DFT results

| formula | case | theory | remark | interaction energy at a separation of 2 Å [eV] | interaction energy at a separation of 2.2 Å [eV] | interaction energy at a separation of 2.4 Å [eV] |
|---|---|---|---|---|---|---|
| free pair of neutral aluminum and tin atoms | lowest electronic state found, relative to the separated-atom limit | scalar-relativistic LDA | not checked against measurements | -0.452 | -1.837 | -2.568 |